At the r2SCAN on HSE06 geometries level, a phosphorus-for-silicon substitution in α-quartz SiO2 (charge 0, spin 1/2, about C2 symmetry, nucleus: O with 1 Si at 1.62 Å and 1 P at 1.67 Å, 1.67 Å from the atom with the most spin, mean of 2 alike) (remark: this charge is never the stable one) shows a quadrupole coupling eQVzz/h of ¹⁷O of -5.94 MHz and a net spin on the atom (in its Voronoi cell) of 0.176 electrons.